First-principles data

Mo(CO)6 adsorbed on the bare (111) facet of Pd (coverage 0.95 per nm², intact) was studied in rev-vdW-DF2 (remark: at best metastable, as a reacted form is lower in r2SCAN+rVV10), where its minimum C-Pd distance between adsorbate C and surface Pd equals 1.98 Å.